unsupported 8-cation-layer (110) slab cleaved from ferroelectric o-ZrO<sub>2</sub> (Pca21), top and bottom surfaces each with 1 adsorbed HCl per 37 Å² cell, polar direction c by r2SCAN+rVV10 (remark: not checked against measurements) -> average bond distance in metal layer 1 counting inward from the surface (mean of top and bottom) 2.144 Å, average bond distance in metal layer 2 counting inward from the surface (mean of top and bottom) 2.141 Å, average bond distance in metal layer 3 counting inward from the surface (mean of top and bottom) 2.143 Å, average bond distance in metal layer 4 counting inward from the surface (mean of top and bottom) 2.146 Å
freestanding (111)-oriented film of cubic HfO<sub>2</sub> (P-43m, 5 cation layers thick), at +3% biaxial strain, bare, held to its symmetry by r2SCAN+rVV10 (remark: not checked against measurements; keeps its phase only while its symmetry is held) -> avg. bond length (cation layer no. 1 from the +P surface) 2.172 Å, avg. bond length (cation layer no. 2 from the +P surface) 2.164 Å, avg. bond length (cation layer no. 3 from the +P surface) 2.170 Å, avg. bond length (cation layer no. 4 from the +P surface) 2.167 Å, avg. bond length (cation layer no. 5 from the +P surface) 2.169 Å
a free-standing (-101) film of 8 cation layers cut from monoclinic (P21/c) Hf0.5Zr0.5O2, Hf and Zr in alternate planes, in-plane lattice relaxed, with areas as cut, bare by r2SCAN+rVV10 (remark: not checked against measurements) -> average bond distance in metal layer 1 counting inward from the surface (mean of top and bottom) 2.037 Å, average bond distance in metal layer 2 counting inward from the surface (mean of top and bottom) 2.134 Å, average bond distance in metal layer 3 counting inward from the surface (mean of top and bottom) 2.156 Å, average bond distance in metal layer 4 counting inward from the surface (mean of top and bottom) 2.136 Å
free-standing α-Ga<sub>2</sub>O<sub>3</sub>(10-10) slab (corundum, R-3c) with 7 cation layers, indices in the a, b, c = 5.0, 5.0, 13.4 Å setting, adsorbate-free by r2SCAN+rVV10 (remark: not checked against measurements) -> average bond distance in metal layer 1 counting inward from the surface (mean of top and bottom) 1.876 Å, average bond distance in metal layer 2 counting inward from the surface (mean of top and bottom) 1.972 Å, average bond distance in metal layer 3 counting inward from the surface (mean of top and bottom) 1.973 Å, average bond distance in metal layer 4 counting inward from the surface (mean of top and bottom) 1.972 Å
substrate-free cubic CeO<sub>2</sub> film (Fm-3m fluorite phase, (111) orientation, 6 cation layers), adsorbate-free by r2SCAN+rVV10 (remark: not checked against measurements) -> average bond distance in metal layer 1 counting inward from the surface (mean of top and bottom) 2.342 Å, average bond distance in metal layer 2 counting inward from the surface (mean of top and bottom) 2.348 Å, average bond distance in metal layer 3 counting inward from the surface (mean of top and bottom) 2.350 Å
free-standing (100) film of 6 cation layers cut from body-centred tetragonal (P42/mnm) GaN, indexed with a = 5.5 Å, b = 5.5 Å, c = 3.2 Å, (2×1) slab, each surface with 2 adsorbed H<sub>2</sub>O per 35 Å² by r2SCAN+rVV10 (remark: not checked against measurements) -> average bond distance in metal layer 1 counting inward from the surface (mean of top and bottom) 1.931 Å, average bond distance in metal layer 2 counting inward from the surface (mean of top and bottom) 1.945 Å, average bond distance in metal layer 3 counting inward from the surface (mean of top and bottom) 1.945 Å
free-standing (0001) film of 5 cation layers cut from layered hexagonal (P63/mmc) AlN, indices in the a, b, c = 3.3, 3.3, 4.1 Å setting, adsorbate-free by r2SCAN+rVV10 (remark: not checked against measurements) -> average bond distance in metal layer 1 counting inward from the surface (mean of top and bottom) 1.922 Å, average bond distance in metal layer 2 counting inward from the surface (mean of top and bottom) 1.946 Å, average bond distance in metal layer 3 counting inward from the surface (mean of top and bottom) 1.942 Å
self-supporting (110)-cut sheet of tetragonal anatase (I41/amd) TiO<sub>2</sub> made up of 6 layers of cations, adsorbate-free by r2SCAN+rVV10 (remark: not checked against measurements) -> average bond distance in metal layer 1 counting inward from the surface (mean of top and bottom) 1.810 Å, average bond distance in metal layer 2 counting inward from the surface (mean of top and bottom) 1.952 Å, average bond distance in metal layer 3 counting inward from the surface (mean of top and bottom) 1.933 Å
a free-standing (0001) film of 8 cation layers cut from α (corundum, R-3c) Al2O3, indexed on a 4.8 × 4.8 × 13.0 Å cell, with 1 × (3 O replaced by 2 N) on each face per 20 Å² cell by r2SCAN+rVV10 (remark: not checked against measurements; it may have no barrier to the lower form; only metastable) -> ⟨d<sub>bond</sub>⟩ in cation layer 1 from the higher-E<sub>vac</sub> face 1.820 Å, ⟨d<sub>bond</sub>⟩ in cation layer 2 from the higher-E<sub>vac</sub> face 1.893 Å, ⟨d<sub>bond</sub>⟩ in cation layer 3 from the higher-E<sub>vac</sub> face 1.914 Å, ⟨d<sub>bond</sub>⟩ in cation layer 4 from the higher-E<sub>vac</sub> face 1.899 Å, ⟨d<sub>bond</sub>⟩ in cation layer 5 from the higher-E<sub>vac</sub> face 1.896 Å, ⟨d<sub>bond</sub>⟩ in cation layer 6 from the higher-E<sub>vac</sub> face 1.880 Å